DFT results

| Compound | Symmetry | System | Method | Remark | Result |
|---|---|---|---|---|---|
| neutral N atom interacting with a neutral Xe atom in vacuum | - | energetically most favorable electronic state identified | scalar-relativistic r2SCAN | - | HOMO energy at 3 Å -7.78 eV; HOMO energy at 3.25 Å -8.10 eV |
| vacant Mo site in freestanding monolayer MoSi₂N₄ | - | - | rev-vdW-DF2 | such values missed their lab check | (0/1-) thermodynamic transition level above the valence band edge 0.93 eV; (0/1-) thermodynamic transition level below the conduction band edge 0.84 eV; Fermi-level position of the 0/-1 charge-state transition, with the vacuum level as zero -4.65 eV; (1-/2-) thermodynamic transition level above the valence band edge 1.81 eV; (1-/2-) thermodynamic transition level below the conduction band edge -0.05 eV; Fermi-level position of the -1/-2 charge-state transition, with the vacuum level as zero -3.77 eV |
| a-InGaZnO (In:Ga:Zn = 4:2:3) | - | O atom (bonded to 2 In, 1 Ga and 1 Zn; 3.68 Å from the defect) at interstitial H (charge -1; as H on metal; nearest metals Zn at 1.6 Å, In at 1.9 Å, In at 2.4 Å, In at 3.1 Å and In at 3.2 Å) | DFT (r2SCAN) | such values missed their lab check; a learned potential made the glass; usually not the lowest form at this charge; includes a lasting rearrangement of the glass | oxygen-17 quadrupolar coupling C_Q -1.78 MHz; asymmetry ηQ of the quadrupole coupling tensor 0.74 |
| a-Ga-Zn-O (cation ratio Ga:Zn = 1:5) | - | O atom (bonded to 4 Zn at 1.93 to 2.02 Å), no defects, quench #1 | DFT (r2SCAN) | such values missed their lab check; a learned potential made the glass | oxygen-17 quadrupolar coupling C_Q 1.67 MHz; asymmetry ηQ of the quadrupole coupling tensor 0.30 |
| a-In-Ga-O (cation ratio In:Ga = 1:2) | - | Ga atom (bonded to 4 O; 3.02 Å from the defect) at an O vacancy holding one H (charge -1; as H on metal; the missing O was bonded to 2 In and 1 Ga; nearest metals Ga at 1.5 Å, In at 2.0 Å, In at 2.4 Å, Ga at 3.0 Å and Ga at 3.4 Å) | LAK on r2SCAN geometries | such values missed their lab check; a learned potential made the glass; metals trap two of the electrons, and in HSE06 such forms are almost never as stable as charge +1 | nuclear quadrupole coupling constant C_Q of ⁷¹Ga -14.3 MHz |
| aminated monoclinic HfO2(001), with 3.8 bridging NH2 and 3.8 bridging OH per nm² | - | reaction NH2* + BuSH → SBu* + NH3 (BuSH = butanethiol), 1.06 nm² cell, gas at 10 Pa | transition-state theory on rev-vdW-DF2//r2SCAN+rVV10 | not checked against measurements; the slab has a lower form | Ea for desorption of the gaseous product (Arrhenius, 250 °C) 0.37 eV; lg(k_des/s⁻¹) for gaseous product desorption, T = 250 °C 12.7 |
| amorphous SiO₂ surface with a coverage of 4.1 OH/nm² | - | etch step (*O)3SiF + PF3(g) → (*O)2SiF2 + *OPF2 (PF3 breaking the Si-O back bond), Si site with initial bond lengths Si-F 1.58 Å and Si-O 1.60, 1.61, 1.63 Å, breaking the 1.63 Å bond, 1.45 nm² cell | r2SCAN+rVV10 | one patch of a glass that a learned potential made; one site of one small amorphous model; the reference surface relaxed to a lower form; the surface is metastable, as it has a lower form | energy of the highest occupied state of the initial slab, referenced to vacuum -8.30 eV; energy of the lowest unoccupied state of the initial slab, referenced to vacuum -2.08 eV; change in outward dipole moment per cell from the initial surface to the transition state 0.17 e Å |
| the reaction CH3C(CH2)C(CH2)CH2* → CH2C(CH2)C(CH2)CH2* + H* on Ru/Si-terminated CsCl-type RuSi(110) | - | - | optB88-vdW//rev-vdW-DF2 | the same calculation in rev-vdW-DF2 missed its lab check | barrier height from the adsorbed reactant to the transition state 0.86 eV |
| wurtzite zinc(II) oxide | P6₃mc, hexagonal | F(O)–N(O) center, charge 0, atom: Zn with 1 N at 1.88 Å, 2 O at 1.96 Å and 1 F at 2.32 Å, 1.9 Å from the defect | HSE06 ΔSCF on r2SCAN geometries | such values missed their lab check, which had only other elements | change in zinc 2p binding energy from its perfect-crystal value -0.06 eV |
| Ag | Fm-3m | Ca on Ag's site at the top of the slip by 1/6[11-2] on (111) | PBEsol on r2SCAN geometries | not checked against measurements | ΔE_seg (site adjacent to the fault plane, nearest position, negative = segregation favored) -0.093 eV |
| IGZO | P2/m, monoclinic | F(O)–N(O) center, Ga and Zn ordered in rows, charge +1, spin 1/2, on the O site with 2 Ga and 2 Zn at a mean 2.03 Å and the O site with 3 In and 1 Zn at a mean 2.12 Å, about Cs symmetry, nucleus: N with 2 Ga at 1.92 Å and 1 Zn at 1.95 Å, part of the defect and with the most spin | r2SCAN on HSE06 geometries | in a test radical the isotropic part was over 25% off the all-electron value | ¹⁴N isotropic hyperfine coupling constant 60.0 MHz; b(¹⁴N) in A∥ = a + 2b 39.3 MHz |
| reaction Si(CH3)(OC(CH3)(CHC(CH3)(O)))* → acac* + SiCH3* on Mo(110) | - | acac: acetylacetonate | RPBE//rev-vdW-DF2 | - | barrier height from the adsorbed reactant to the transition state 0.01 eV |
| amorphous Ga-Zn oxide (Ga:Zn = 2:1) | - | H atom (neighbours Ga at 1.65 Å (which has 4 O), Ga at 1.79 Å (4 O); nearest O at 2.47 and 2.49 Å) at an O vacancy holding one H (charge 0; as H on metal; the missing O was bonded to 3 Ga; nearest metals Ga at 1.7 Å, Ga at 1.7 Å, Ga at 2.0 Å, Ga at 3.3 Å and Zn at 3.4 Å) | LAK on r2SCAN geometries | not checked against measurements; a learned potential made the glass; this form is never the stable one in HSE06 | ¹H isotropic hyperfine coupling constant 124 MHz; ¹H A-tensor principal value (smallest by absolute value) 116 MHz; principal value of A(¹H) with the second-largest magnitude 119 MHz; principal value of A(¹H) with the largest magnitude 137 MHz |
| β-Si3N4(0001) with 6.0 NH2 and 6.0 NH per nm² | - | In atom (in CH5InN; bonded to N and C, and to 3 N of the surface) of the adsorbed product of the step N-InMe2* + NH3 → N-InMe(NH2)* + CH4 (earlier: InMe3 binds at N-H and loses Me as CH4), coverage 0.67 per nm² | r2SCAN+rVV10 | the product may have lower forms | bonded In–N distance 2.12 Å; bonded In–C distance 2.19 Å; shortest In–N bond length to the surface 2.12 Å; d_max(In–N) to the surface 2.46 Å; height above the topmost non-hydrogen atom of the adsorbate-free surface 0.5 Å |
| 4H-polytype SiC, (0001) surface with bilayer steps, remaining dangling bonds terminated by H | - | reaction Si2H6(g) → SiH3* + SiH3* (dissociative adsorption) at two neighbouring atoms of a step's edge (bare C and bare C), periodic surface cell, 2.62 nm² | r2SCAN+rVV10 | - | smaller of the two new silicon–carbon bond lengths in the product structure 1.92 Å; d(Si–C) in the product (longer of the two new bonds) 1.92 Å |
| 8-formula-unit SrTiO₃ perovskite supercell with 1 Mg substituted for Sr | - | stress-free, space group Amm2, pseudocubic axes a ≤ b ≤ c | DFT (LDA) | the same calculation in r2SCAN+rVV10 missed its lab check; the cell is polar, so this may be a frozen ferroelectric's response; omits the quantum motion that keeps real SrTiO3 non-polar | soft-mode frequency along the a axis 91 cm⁻¹; soft-mode frequency ωs in the b direction 211 cm⁻¹; frequency of the soft mode polarized along c 211 cm⁻¹; fraction of the a-axis ionic permittivity due to the soft mode 0.20; relative contribution of the soft mode to the lattice dielectric constant along b 0.16; ratio of the soft-mode dielectric strength to the ionic permittivity along c 0.16 |
| amorphous In-Zn oxide (In:Zn = 1:5) | - | Zn atom (neighbours O at 1.92, 1.93, 1.96 and 1.97 Å; nearest metal Zn at 2.79 Å; 3.03 Å from the defect) at interstitial H (charge 0; as H on metal; nearest metals Zn at 1.7 Å, Zn at 1.8 Å, Zn at 2.1 Å, Zn at 3.0 Å and Zn at 3.1 Å) | DFT (r2SCAN) | a learned potential made the glass; the structure isn't a minimum in HSE06; the isotropic part lacks core polarization; this form is never the stable one in HSE06 | isotropic part of the ⁶⁷Zn hyperfine interaction -8.5 MHz; smallest-magnitude principal value of the ⁶⁷Zn hyperfine tensor -5.8 MHz; principal value of A(⁶⁷Zn) with the second-largest magnitude -9.3 MHz; largest-magnitude principal value of the ⁶⁷Zn hyperfine tensor -10.3 MHz |
| the reaction Mo(N(CH3)2)2* + H* → Mo(N(CH3)2)* + HN(CH3)2* on Si-terminated Mo3Si(110) | - | - | RPBE//rev-vdW-DF2 | the saddle is only one stage's, and another may be higher; DFT didn't follow the whole path | Ea relative to separately adsorbed reactants 0.85 eV |
| Cl impurity at the (11-22) symmetric tilt boundary with [1-100] tilt axis in hexagonal close-packed Ru | - | Γ = 1/0.95 atoms/nm² | DFT-PBEsol | the same calculation in r2SCAN missed its lab check | solute segregation energy to the lowest-energy site from a substitutional site in bulk Ru (negative if bound) -0.88 eV |
| Si₂N₂O/Si(001) interface with a nearby nitrogen vacancy | - | 0.2 Å into the Si from interface 1, total charge +2, reaction: H in the N vacancy → the vacancy + H on a nearby anion | DFT (r2SCAN) | one path at one site in one model; only H's modes are counted; not checked against measurements | ZPE(TS) − ZPE(initial state), H isotope -0.056 eV; zero-point energy of the transition state minus that of the reactant state, with deuterium -0.040 eV; ΔZPE‡_rev (H) -0.178 eV; ΔZPE‡_rev (D) -0.126 eV; zero-point vibrational energy (ZPVE) correction to the energy of reaction, with H 0.122 eV; difference in zero-point energy between products and reactants, with deuterium 0.086 eV |
| amorphous Si₂N₂O (1.7 NH₂/nm², 3.4 OH/nm², 3.4 NH/nm²) | - | reaction O-H* + RuO4 → O-RuO3(OH)*, 1.18 nm² supercell, gas pressure 10 Pa | transition-state theory on rev-vdW-DF2//r2SCAN+rVV10 | this method missed its lab check on sticking probabilities; an electron probably moves on adsorption; its edge-sharing tetrahedra may be unusually reactive; one patch of a glass that a learned potential made; the product can fall back, so it assumes a further step that takes 1 s; the slab has a lower form | log10 of the net rate per site in s⁻¹ at 150 °C, ignoring competing reactions -16.9; log10 of the net rate per site in s⁻¹ at 250 °C, ignoring competing reactions -16.2; log10 of the net rate per site in s⁻¹ at 350 °C, ignoring competing reactions -15.7; log10 of the net rate per site in s⁻¹ at 450 °C, ignoring competing reactions -15.3 |
| orthorhombic molybdenum nickel boride | - | r2SCAN-relaxed structure, a < b < c | r2SCAN + SOC | - | ballistic conductance per unit area across the (111) plane 0.420 ×10¹⁵ S/m² |
| AlMe2Cl adsorbed on bare GaAs(110) | - | coverage 0.74 per nm², intact | ωB97M-V//r2SCAN+rVV10 | the same calculation in r2SCAN+rVV10 missed its lab check | ΔE_ads relative to ½ [Al(CH3)2Cl]2(g) -0.94 eV |
| RP-structured Sr₂HfO₄ | - | Pbca phase, (001) film at a biaxial misfit strain of -2%, ideal RP parent-cell axes with a ≤ b | DFT (LDA) | the same calculation in PBEsol on the r2SCAN+rVV10 structure missed its lab check | high-frequency dielectric constant along a 4.12; ε^∞_bb 4.12; optical dielectric constant along the c axis 4.11 |
| RhSi | Pnma | B trapped at a vacancy of Si, B next to 6 Rh and 2 Si, including the vacancy's formation, B taken from B2H6 with release of H2, removed Si referred to the pure element | r2SCAN+rVV10 on rescaled r2SCAN geometries | not checked against measurements | E_sol (no ZPE) 2.07 eV; solution energy with zero-point vibrational energy (ZPVE) evaluated at the r2SCAN level 1.68 eV |
| monoclinic (P21/c) HfO2 with Si on 6.25% of the cation sites | - | clamped to the polar phase's (111) plane at -1% biaxial strain, in its own lowest orientation, one quasi-random Hf30Si2O64 cell | r2SCAN+rVV10 | not checked against measurements; the monoclinic phase is strongly distorted | one third of the trace of the static dielectric tensor at fixed strain 21.9; static relative permittivity perpendicular to the film, strain fixed, long axis ~55° and twofold axis ~55° from the normal, normal in its acute angle 19.4; average high-frequency dielectric constant ε∞ 4.49; smallest principal value of εr^S (static) 15.1; intermediate principal value of the clamped static dielectric tensor 21.4; greatest principal value of the static relative permittivity tensor at zero strain change 29.2 |
| gaseous GaCl(AsH3) | - | name: (arsine)chlorogallium | PBE0-D3(BJ)//ωB97X-D3(BJ) | not checked against measurements | IP_vert 8.98 eV; adiabatic ionization energy 8.26 eV; vertical electron affinity EA_v 0.19 eV; AEA 0.33 eV; VDE of the anion 0.46 eV |
| gaseous VO(NH2) | - | name: amidooxovanadium | ωB97X-D3(BJ) | - | Hirshfeld charge q(V) 0.64 e; Hirshfeld charge q(O) -0.42 e; Hirshfeld charge of the amido ligand -0.21 e; unpaired spin population on vanadium from Hirshfeld analysis 2.11; unpaired spin population on oxygen from Hirshfeld analysis -0.12; Hirshfeld spin population ρs(amido) 0.01 |
| Si(111), with one H on each top Si atom | - | etch step (*Si)Si(OH)3 + HCl(g) → *SiH + SiCl(OH)3(g) (HCl breaking the last Si-Si back bond), 1.15 nm² cell | HSE06-D3(BJ)//r2SCAN+rVV10 with a CCSD(T) cluster correction | not checked against measurements | pre-reaction adsorption energy (negative = favorable) -0.33 eV; energy of the separated products relative to the separated reactants -0.71 eV; reaction energy from separated reactants to adsorbed products -1.02 eV; E_des of the gaseous product 0.31 eV |
| HZO | P2₁, monoclinic | Al(Zr) center, ordered compound, μi set to the pure elements | r2SCAN with HSE06 band edges | not checked against measurements | defect formation energy at mid-gap 3.37 eV; ground-state defect charge for EF − EV = Eg/2 -1 e |
| splitting of a free ZnFI molecule into neutral ZnI and F fragments | - | - | PBE0-D3(BJ)//ωB97X-D3(BJ) | not checked against measurements | BDE at 0 K 4.92 eV |
| H adsorbed on free-standing single-layer 2H-MoS₂ | - | - | dielectric-dependent range-separated hybrid r2SCAN | such values missed their lab check | (1+/0) thermodynamic transition level above the valence band edge 1.53 eV; (1+/0) thermodynamic transition level below the conduction band edge 1.22 eV; Fermi-level position of the +1/0 charge-state transition, with the vacuum level as zero -5.13 eV; (0/1-) thermodynamic transition level above the valence band edge 2.38 eV; (0/1-) thermodynamic transition level below the conduction band edge 0.37 eV; Fermi-level position of the 0/-1 charge-state transition, with the vacuum level as zero -4.28 eV |